In experiments on bulk PbS (NaCl type, Fm-3m), the band gap is 0.42 eV. According to DFT-HSE06, a (001)-oriented surface of rock-salt PbS (14.6 Å thick film) has a calculated bandgap energy of 1.13 eV. At the vdW-DF-cx level, hexagonal BaSrH₃NSe₆ (P-62c) (remark: doubtful: the gap is so narrow that the bands may be crossed or inverted) shows a calculated bandgap energy of 0.12 eV. Measurements on bulk SiC (4H, P63mc) find a band gap of 3.26 eV (300 K). At the PW91 level, a (10-10)-oriented surface of 4H-SiC (P6₃mc) (hydrogen-terminated film, 10.7 Å thick) shows a calculated bandgap energy of 2.59 eV. According to HSE06@PBE, an ultrathin sheet of monoclinic Hf₂ZrS₃Se₃ (Cm) (N = 2 layers) has a calculated bandgap energy of 1.45 eV.